Computed values

At the rVV10 level, a sheet of AsSe2 (space group C2/m) (5 layers) shows a hole effective mass (harmonic mean over directions) of 0.349 m_0.
At the HSE level, V_O^{0} (site 2 of 3) in orthorhombic Ca3ZnO4 (space group Pmn21) (32-atom cell) shows a theoretical widest gap in the density of states around E_F of 2.253 eV and a theoretical E_LUMO − E_HOMO of 2.253 eV.
According to HSE, the (110) surface of cubic NaRaIrH6 (space group F-43m) (11.2 Å film) has a conduction band minimum below the vacuum level of 1.09 eV.
According to PBE0, orthorhombic Pb2Sb2O4ICl (space group Amm2) has a G_VRH of 20.11 GPa, an aggregate Young's modulus Y (VRH) of 50.60 GPa, a highest Γ-point phonon frequency of the simulation cell of 579.6 cm⁻¹, a formation energy referenced to the Cmcm phases of PbSbO2I and PbSbO2Cl of 14.50 meV/atom, a Hill-averaged Poisson ratio of 0.258 and a longitudinal acoustic velocity (polycrystalline average) of 2.974 km/s.
According to HISS, the (010) surface of orthorhombic Sc6NiZn5 (space group Cmmm) (6.9 Å film) has a vacuum work function of 4.10 eV.
At the BEEF-vdW level, V_Ag^{0} in monoclinic NiAgS4 (space group P2/c) (24-atom cell, from the pure elements) (remark: doubtful: it includes the strain energy of another functional's geometry) shows a formation enthalpy of 0.51 eV.
According to GGA-PBEsol, V_B^{0} (site 1 of 2) in monoclinic Ba2YbB2O6Cl (space group P21/m) (48-atom cell, from the pure elements) has a formation enthalpy of 8.92 eV.
According to GGA-PBEsol, trigonal Ti3VAl2N2 (space group P3m1) has a cell volume per atom of 12.5 Å³/atom.